Simulation summary

Compound & Symmetry & System & Method & Remark & E$_{f}$ [eV/atom] \\
\hline
In$_{2}$PSb & R3m & - & PBE+D3(BJ) & doubtful: it includes the strain energy of another functional's geometry & -0.1 \\
LaGa$_{6}$ & Pm$\bar{3}$m & - & DFT-PBEsol & - & 0.3 \\
ZrNbO$_{4}$ & P$\bar{4}$m2 & - & DFT-PBEsol & - & -3.0 \\
SnSi2Ge3 & I-4m2 & - & DFT-r2SCAN & - & 0.1 \\
CuCo$_{7}$ & P4/mmm & - & vdW-DF-C09 & doubtful: it includes the strain energy of another functional's geometry & 0.1 \\
InGa3S4 & P3m1 & - & PBE+D4 & doubtful: it includes the strain energy of another functional's geometry & -0.7 \\
HfTaN & Pmn21 & Pmn21 order with 42% unlike pairs & MACE-MPA-0 (machine-learned potential) & - & -1.1 \\
LiCuHf$_{4}$S$_{8}$ & F$\bar{4}$3m & - & DFT-PBE & - & -1.4 \\